Simulation summary

Crystal  Symmetry  System  Theory  Result
intermetallic Mn3FeCo2Ni2  C222  -  MEAM (force field)  transverse speed of sound in a polycrystal 2.736 km/s; elastic Debye temperature 404.5 K
Sr2CdAsSb  Cmc2_1  biaxial ε∥ = +0.5%, (010) plane  DD-r2SCANH  calculated smallest direct gap 1.167 eV
Ag2HgPbTe4 (silver mercury lead telluride)  I-42m  -  N12  volume 34 Å³ per atom
KNaCu2Se2 (potassium sodium copper selenide)  P-3m1  -  DFT-PBEsol  formation energy -0.6 eV per atom